Formula & Space group & Case & Method & Remark & Result \\
\hline
ZrCuSi2 & P4/nmm & In substituting for Si (8-fold site), 1 in 16 & DFT (PBE) & - & DOS within ~0.4 eV of E$_F$ 0.369 states/eV per atom \\
TiTaMo$_2$Si$_8$ & C222 & neutral H interstitial, 24-atom cell, from the pure elements & WC & doubtful: it includes the strain energy of another functional's geometry & energy of formation 0.92 eV \\